DFT results

transition-state theory on rev-vdW-DF2//r2SCAN+rVV10 gives MoO2Cl2 adsorbed on a full inhibitor layer of butanoic acid (bound by nPrCOOH → C4H7O2* + ½ H2; 5.6 per nm²), less one molecule per cell, on clean (100) surface of TiN (surface cell area 1.78 nm²) (remark: not checked against measurements; it binds more strongly between the inhibitors; the adsorbed precursor is ionized, so this holds only at about one per cell; with estimated vibrations) a Arrhenius activation energy of molecular desorption (400 °C) of 0.48 eV, a log10 of the rate constant of molecular desorption in s⁻¹ (250 °C) of 11.8 and a log10 of the rate constant of molecular desorption in s⁻¹ (400 °C) of 12.9. r2SCAN+rVV10 gives the reaction O-[C3H9Si]* + NiCp2 → O-Ni(C5H5)* + [C3H9Si]C5H5 (NiCp2 = bis(cyclopentadienyl)nickel) at a full inhibitor layer of (dimethylamino)trimethylsilane (bound by SiMe3(NMe2) + H* → SiC3H9* + C2H7N; 2.8 per nm²) on amorphous SiO2 with 4.1 OH per nm² (1.45 nm² cell) (remark: not checked against measurements; its electronic state is in doubt; one patch of a glass that a learned potential made; the slab has a lower form) a reaction energy (from the separated reactants to the adsorbed products) of 2.01 eV. transition-state theory on rev-vdW-DF2//r2SCAN+rVV10 gives the reaction MoO2Cl2 → MoO2Cl* + Cl* at a full inhibitor layer of (dimethylamino)trimethylsilane (bound by SiMe3(NMe2) + H* → SiC3H9* + C2H7N; 3.1 per nm²) on (-111) facet of monoclinic HfO2 bearing 2.3 terminal and 2.3 bridging hydroxyl (OH) groups per square nanometer (A = 1.31 nm², P = 10 Pa) (remark: not checked against measurements; from a constrained structure, not a true saddle; the top may be a constrained point on the way into the layer; the top of the way in, as none of the reaction's own was located; with estimated vibrations) a Arrhenius activation energy of the reaction from the adsorbed state (400 °C) of 0.86 eV, a log10 of the rate constant of the reaction from the adsorbed state in s⁻¹ (400 °C) of 4.7 and a log10 of the forward rate per site in s⁻¹, ignoring the reverse reaction (400 °C) of -6.5. transition-state theory on rev-vdW-DF2//r2SCAN+rVV10 gives tris(tert-butoxy)(hydroxy)silane adsorbed on a full inhibitor layer of aniline (bound by aniline → C6H6N* + ½ H2; 1.9 per nm²), less one molecule per cell, on bare Ru(0001) (1.57 nm² cell) (remark: not checked against measurements; with estimated vibrations) a Arrhenius activation energy of molecular desorption (250 °C) of 1.67 eV, a log10 of the rate constant of molecular desorption in s⁻¹ (150 °C) of -0.7, a log10 of the rate constant of molecular desorption in s⁻¹ (250 °C) of 3.2 and a log10 of the rate constant of molecular desorption in s⁻¹ (350 °C) of 5.7.